Crystal & Symmetry & Theory & Calculated band gap [eV] \\
\hline
triclinic Cd7 Mg8 O16 Zn1 & P$\bar{1}$, no. 2 & r2SCANh & 3.0 \\